DFT results

| Compound | Functional | Remark | Em(Si_Ir–V_Ir) along [1-10] [eV] | Em(Si_Ir–V_Ir) along [11-4] [eV] | Migration activation energy Em of interstitial(cy) Si parallel to [1-10] [eV] | Migration activation energy Em of interstitial(cy) Si parallel to [11-4] [eV] |
|---|---|---|---|---|---|---|
| diffusion of silicon atoms along the Σ9 coincidence-site-lattice symmetric tilt boundary (221)[1-10] in fcc iridium | r2SCAN meta-GGA | this method missed its lab check | 1.32 | 1.62 | 0.98 | 3.99 |